Computed values

When Co [Fm-3m] (double counting: fixed, bands: r2scan, kelvin: 1500) is calculated with r²SCAN+DMFT at 1500 K with a fixed double counting (remark: with mostly assumed scattering), the κel (DMFT, PM phase, T = 1500 K) is 79.8 W/m·K.